Simulation summary

compound	system	functional	remark	ΔE‡ (from the adsorbed state) [eV]	saddle-point energy relative to the separated reactants [eV]	Eb,rev referenced to the adsorbed products [eV]	overall energy barrier including desorption (largest rise from any state to a later one) [eV]
hydroxylated α-cristobalite SiO2(101) with 4.9 single silanols per nm²	reaction O-WCl3(OH)* + H2O → O-WCl2(OH)2* + HCl (co-reactant's ligand exchange; following O-H* + WCl5 → O-WCl4* + HCl and then O-WCl4* + H2O → O-WCl3(OH)* + HCl; the grafted W is bonded to one O and one OH of the surface), 1.63 nm² surface cell	r2SCAN+rVV10	this method missed its lab check on barriers; a higher saddle may lie on the way; a lower path may exist	1.11	-0.11	0.09	1.44